{"formula": "ScV₂Al₄", "sg": "#139", "xc": "SevenNet-0 (machine-learned potential)", "lowest optical phonon frequency at Γ (imaginary shown as negative) [cm-1]": 95.37}